Simulation summary

Formula  Space group  Case  Theory  Remark  E_f [eV]
As1 Mn1 Se4  -  neutral antisite Se on the As sublattice (Se_As) in a sheet, relative to the pure elements, supercell of 36 atoms  PET-OMat-S (machine-learned potential)  -  0.60
Al1 Au1 Hf1  P-6m2  neutral Au-site vacancy (V_Au), relative to the pure elements, supercell of 36 atoms  DFT-PBEsol  -  2.74
Hf5 N5 Ti1  C2/m  neutral N-site vacancy (V_N) (site 2 of 3), relative to the pure elements, supercell of 33 atoms  DFT-PBEsol  -  3.45
Al4 Ir5 Mo1  P4/mmm  neutral Ir-site vacancy (V_Ir) (site 3 of 3), relative to the pure elements, supercell of 40 atoms  optB86b-vdW  doubtful: it includes the strain energy of another functional's geometry  1.47
Au1 La2 Rh2  Cmmm  neutral La-site vacancy (V_La), relative to the pure elements, supercell of 25 atoms  hybrid DFT (HSE06)  doubtful: it includes the strain energy of another functional's geometry  3.98
Al5 Ni1  I4/mcm  neutral Ni-site vacancy (V_Ni), Ni-rich environment, 48 atoms per supercell  TPSS  doubtful: it includes the strain energy of another functional's geometry  2.75
Ag4 Al1 Mg3  R-3m  neutral antisite Mg on the Ag sublattice (Mg_Ag) (8-fold site), relative to the pure elements, supercell of 32 atoms  hybrid DFT (HSE06)  doubtful: it includes the strain energy of another functional's geometry  0.68
S3 Se2 Te1 Zn6  P3m1  neutral antisite Te on the Zn sublattice (Te_Zn) (site 4 of 6), relative to the pure elements, supercell of 36 atoms  hybrid DFT (HSE06)  -  3.96
Mo3 S7 Ta1 Te1  P3m1  neutral native Ta interstitial (Ta_i), relative to the pure elements, supercell of 36 atoms  PET-OMat-S (machine-learned potential)  doubtful: it includes the strain energy of another functional's geometry  1.51
Li2MnSnSe4  I-4  neutral Sn vacancy, 32-atom cell, from the pure elements  MACE-MPA-0 (machine-learned potential)  -  3.35
Cs1 H3 O6 P2  P-1  neutral O-site vacancy (V_O) (site 3 of 6), relative to the pure elements, supercell of 24 atoms  DFT-PBEsol  -  4.25
Ba1 La1 Mn2 S5  P4/mmm  neutral S-site vacancy (V_S) (site 1 of 2), relative to the pure elements, supercell of 36 atoms  DFT (r2SCAN)  not the ground state; doubtful  2.27